Q: What does r²SCAN give for Al2B3P4Sb (R3m) (remark: without LO-TO splitting)?
A: The top zone-centre optical mode is 757 cm-1.